DFT results

We ran optB88-vdW//rev-vdW-DF2 on SiH₂Cl₂(ads) → SiH₂Cl(ads) + Cl(ads) on Si-terminated C54-phase TiSi₂(111) (remark: not checked against measurements) and found that its reaction energy for separately adsorbed reactants and products is -0.33 eV. We ran r2SCAN-D4//rev-vdW-DF2 on solid Sn(tBu)2(S2CNMe2)Cl (molecular crystal, space group P21/c, 4 formula units per primitive cell, an ordered model of a disordered crystal) (remark: the same calculation in rev-vdW-DF2 missed its lab check on differences between like compounds) and found that its sublimation energy at 0 K without ZPE is 120.9 kJ/mol, its ΔH_sub(298 K) estimated as ΔE_static − 2RT is 116.0 kJ/mol and its D4 dispersion correction to the static sublimation energy is 71.1 kJ/mol. When polar orthorhombic (Pca21) Hf0.5Zr0.5O2 with Gd on 12.5% of the cation sites, Ce on 6.25% of the cation sites and compensating vacancies on 3.12% of the O sites (stress-free, one quasi-random Hf13Zr13Gd4Ce2O62 cell, single domain, axis 1 the long one and 3 along the polarization as counted from fluorite) is calculated with HSE06 hybrid DFT (remark: not checked against measurements; the polar phase is strongly distorted; a more distorted form of the stress-free polar phase is lower), the elastic tensor component C44 is 71 GPa, the elastic tensor component C55 is 49 GPa and the elastic tensor component C66 is 69 GPa. When a Hf atom (bonded to 7 O at 2.04 to 2.21 Å; 3.4 Å from the defect's centre; 4.1 Å into the monoclinic HfO2 from the interface) at interstitial H (charge +1; 4.8 Å into the monoclinic HfO2 from the interface) in a stack of HfO₂ (monoclinic, (001) orientation) on SiO₂ (amorphous) is calculated with HSE06 hybrid DFT (remark: one small model of the interface), the IAO partial charge on Hf in the ground state is 1.54 e. We ran r2SCAN meta-GGA on a Zn atom (bonded to 4 O; 3.19 Å from the defect) at interstitial H (charge -1; as a hydroxyl; nearest metals In at 2.5 Å, Zn at 2.5 Å, In at 2.8 Å, Ga at 2.9 Å and In at 3.0 Å) in amorphous InGaZnO₄ with a low mass density of 4.75 g cm⁻³ (remark: not checked against measurements; a learned potential made the glass; metals trap two of the electrons, and in HSE06 such forms are almost never as stable as charge +1; without the cell's charged background, about 0.2 eV higher per unit of positive charge; with the core hole its sign may differ) and found that its Zn 1s binding energy shift without final-state effects, relative to the Zn average in the defect-free film is -0.38 eV and its initial-state Zn 1s core-level binding energy shift relative to the same atom in the defect-free structure is -0.43 eV. When an O atom (neighbours Zn at 1.96 Å (which has 4 O), In at 2.11 Å (6 O), Zn at 2.13 Å (5 O), In at 2.14 Å (4 O); 3.0 Å from the defect) at an O vacancy (charge +1; the missing O was bonded to 3 In and 1 Zn; nearest metals Zn at 1.8 Å, In at 2.3 Å, In at 2.5 Å, In at 2.8 Å and In at 2.9 Å) in a-InGaZnO (In:Ga:Zn = 5:1:6) is calculated with LAK on r2SCAN geometries (remark: not checked against measurements; a learned potential made the glass; it may ionize in a larger cell; this form is never the stable one in HSE06), the one-third of the trace of the ¹⁷O hyperfine tensor is -62.4 MHz, the smallest-magnitude principal component of the oxygen-17 hyperfine interaction is -49.0 MHz, the intermediate-magnitude principal value of the ¹⁷O hyperfine tensor is -49.1 MHz and the principal value of A(¹⁷O) with the largest magnitude is -89.2 MHz. We ran rev-vdW-DF2//r2SCAN+rVV10 on pyridine adsorbed on amorphous Al2O3 with 7.2 F per nm² (coverage 0.90 per nm², intact) (remark: not checked against measurements; one small patch, and a learned potential made the glass; the surface is metastable, as it has a lower form) and found that its adsorption energy, negative when adsorption is favourable is -1.95 eV. We ran LAK ΔSCF on r2SCAN geometries on an N atom (bonded to 5 Ti at 2.10 to 2.20 Å; in the electrode's outer plane) in a stack of TiN(001)/a-SiO₂/TiN(001) stack with 1.7 extra O atoms per nm² (remark: atoms' shifts narrowly missed their lab check; one small model of the interface) and found that its XPS binding energy of N 1s with respect to the Fermi level, calibrated to a single experimental line is 396.54 eV and its N 1s CLS vs. mean BE inside the electrode is -0.62 eV.